Computed values

With r²SCAN, we obtain for WNiIr2 (I4/mmm) a formation energy of -0.25 eV per atom.
With r²SCAN, we obtain for Fe2CoSi (Immm) a minimum Co–Si interatomic distance of 2.42 angstrom and a shortest Fe–Fe bond length of 2.42 angstrom.
With r²SCAN, we obtain for ScRhCuZn (I-4m2) a shear elastic modulus of 48.1 GPa, an elastic modulus (E) of 129 GPa, a Poisson coefficient of 0.34, a ρ of 7.85 g/cm³, a modulus of hydrostatic compression of 139 GPa and a Ranganathan–Ostoja-Starzewski anisotropy index of 1.7.
With r2SCAN+rVV10 shifted to the HSE06 gap, we obtain for LiIn(IO3)4 (P-1) a zero-frequency electronic refractive index of 2.01, a high-frequency dielectric constant ε∞ of 4.04, a refractive index at a wavelength of 589 nm of 2.07, an optical birefringence (λ → ∞) of 0.184, a refractive-index anisotropy at 589 nm of 0.205 and an Abbe value of 26.
Calculations on YV6Sn6 (P6/mmm) with r²SCAN yield a main component Vzz of the EFG tensor at Y of -1.75 ×10²¹ V/m², a (Vxx − Vyy)/Vzz at the Y site of 0.00, a main component Vzz of the EFG tensor at V of -5.89 ×10²¹ V/m², a (Vxx − Vyy)/Vzz at the V site of 0.96, a modulus of the vanadium nuclear quadrupole coupling e²Qq/h of 7.41 MHz and a V NQR frequency ν_NQR (highest line) of 1.43 MHz.
With r2SCAN shifted to the HSE06 gap, we obtain for K2Bi2O5 (P1) a principal refractive index at 589 nm (axis nearly normal to the ab plane) of 1.91, a RI at 589 nm (vibration direction 16° from b) of 2.03 and a refractive index at 589 nm for light polarized at 42° to a of 2.04.
With r2SCAN+rVV10 shifted to the HSE06 gap, we obtain for RbAgZn2Cl6 (C2/c) a photon energy at which the direct absorption coefficient reaches 1 μm⁻¹ of 5.26 eV, a computed blueshift of the absorption onset from the bandgap of 0.72 eV, a photon energy at which the direct absorption coefficient reaches 10 μm⁻¹ of 5.98 eV, an optical absorption coefficient for vertical transitions at a wavelength of 589 nm of 0.00 per μm and an ideal PCE at 0.5 μm absorber thickness (direct transitions only) of 0.0 %.
With r2SCAN+U, we obtain for Li2MnSiO4 (Pnma) a largest sphere-integrated spin magnetic moment of 4.08 μB and a stabilization energy of the best altermagnetic state over the best competing magnetic state of -3.3 meV per magnetic atom.
With r²SCAN, we obtain for La3Sn2Ge2 (Immm) a Fermi-level density of states of 0.46 per eV per atom.
Calculations on Gd3CoAlS7 (P6_3) with r²SCAN yield a formation energy of -1.82 eV per atom.
With r²SCAN, we obtain for cubic perovskite CsHgF3 an electron DOS effective mass of 0.36 m₀, a conduction band effective density of states Nc at 300 K of 5.3e+18 per cm³, a mh* of 0.90 m₀, a mdh* of 6.1 m₀, a NV (300 K) of 3.8e+20 per cm³ and a valence-band separation Ev1 − Ev2 of 0.00 eV.
With r2SCAN+rVV10 shifted to the HSE06 gap, we obtain for C5H9N2O8Y (C222_1) an index of refraction for a-polarized light (589 nm) of 1.61, a real part of the refractive index for E ∥ b at 589 nm of 1.63 and a c-axis refractive index at 589 nm of 1.57.